## splitting of surface-bound SiH3Cl into surface-bound SiH3 and Cl on the Co/Si-terminated (100) face of CoSi already carrying 13.7 adsorbed silicon atoms per square nanometer, 1.17 nm² cell
RPBE//rev-vdW-DF2 results
remark: not checked against measurements
ΔrE for separately adsorbed species: -1.34 eV